First-principles data

Within LAK + Landauer transport, the interface between bcc W(110) and fcc Cu(111) containing 3 oxygen atoms per square nanometer (bottom-up sequence, lattice matching 14:18 (surface cells), largest strain 1.3%, in-plane rotation of close-packed rows 6° per successive crystal) (remark: the same calculation in r2SCAN missed its lab check on sharp joins of pure metals; an idealized interface) is found to have an area-specific resistance of 1.99 fΩ m², a mean probability of electron backscattering into the lower W for incidence from that side of 54.7 %, an electron reflection coefficient R (mean), top Cu side incidence of 71.6 % and a specific Landauer conductance (per unit area) of 0.3171 ×10¹⁵ S/m².